DFT results

Compound & Symmetry & Functional & Remark & Result \\
\hline
AuGaTe2 & P-3m1 & PET-OMat-S (machine-learned potential) & without LO-TO splitting & highest-frequency Γ mode without LO–TO splitting 124 cm-1 \\
Zr2WHfSi4 & Pm & DFT-PBE & - & heat of formation -0.62 eV atom⁻¹ \\
SnTiBa2O6 & Fm-3m & DFT-HSE06 & - & calculated band gap 4.14 eV \\
In3GaAl2N6 & P3m1 & DFT-PBEsol & - & V/N 13.1 Å3/atom \\